DFT results

BaYPdS₃ (space group Cmcm) by r2SCAN -> N_5d(E_F) of Ba in states/(eV·Ba atom) 0.098, N_4d(E_F) of Y in states/(eV·Y atom) 0.16, N_4d(E_F) of Pd in states/(eV·Pd atom) 1.51, N_3p(E_F) of S in states/(eV·S atom) 0.59